Calculated properties

formula & symmetry & case & theory & conduction band minimum below the vacuum level [eV] \\
\hline
CaTiN2 & Pmmn & (100) surface, 5.4 Å film & HISS & 1.5 \\